DFT results

LiSc2Re3 intermetallic in #194 by r²SCAN → magnetization M 0.00 μ_B/atom
barium copper scandium selenide (BaCuScSe3) in #12 by vdW-DF3-opt2 → magnetization M 0.00 μ_B/atom
rubidium potassium arsenide (RbK4As2) in #166 by r2SCAN+rVV10 → magnetization M 0.00 μ_B/atom
titanium vanadium sulfide (Ti2VS4) in #12 by r2SCAN+D4 → magnetization M 0.00 μ_B/atom
TlAgSe in Pnma by vdW-DF-cx → magnetization M 0.00 μ_B/atom
(S3Br3)(AsF6) in P1 by r2SCAN+D4 → magnetization M 0.00 μ_B/atom
tantalum chloride (TaCl4) in #71 by GGA-PBE → magnetization M 0.00 μ_B/atom
manganese germanide (Mn2Ge) in #194 by r²SCAN → magnetization M 0.00 μ_B/atom